Calculated properties

crystal  case  theory  remark  ²⁹Si HFC Axx (principal value of smallest magnitude) [MHz]  ²⁹Si principal hyperfine coupling constant (intermediate in magnitude) [MHz]  silicon-29 hyperfine interaction along the principal axis of strongest coupling [MHz]
4H-SiC  Hg_{Si} defect, 4H polytype, charge +1, spin 3/2, on the hexagonal site of Si, about C3v symmetry, nucleus: Si with 4 C at 1.86 to 1.88 Å, 1.86 Å from the atom with the most spin, mean of 3 alike, the lower in isotropic coupling's size of 2 such  HSE06  the isotropic part lacks core polarization  5.73  6.35  6.53
Si-I  Be_{i} defect, charge +1, spin 1/2, about D3d symmetry, nucleus: Si with 4 Si at 2.35 to 2.36 Å, 3.56 Å from the atom with the most spin, mean of 6 alike  HSE06  the isotropic part lacks core polarization  -26.8  -26.9  -32.1